Ca2Ir2Al3 in C2/m, neutral Ir-on-Al antisite (next to 3 Al and 3 Ir), 28-atom cell / optB88-vdW / electronic DOS in a window of about ±0.4 eV centered on the Fermi energy: 0.517 states/eV per atom
AlNb4C2As in P-6m2, neutral Al-on-As antisite defect, cell size N_atoms = 32 / optB86b-vdW / electronic DOS in a window of about ±0.4 eV centered on the Fermi energy: 0.375 states/eV per atom
Pt2Cu in C2/m / DFT (PBEsol) / electronic DOS in a window of about ±0.4 eV centered on the Fermi energy: 0.849 states/eV per atom
niobium manganese selenide Nb3MnSe6 in P6_322, I replacing Se, site fraction 1/24 / r2SCAN meta-GGA / electronic DOS in a window of about ±0.4 eV centered on the Fermi energy: 0.336 states/eV per atom / spin polarization P close to the Fermi level: 37.49 % / total spin magnetic moment of the cell: 18.06 μ_B / maximum site-projected spin moment: 4.345 μ_B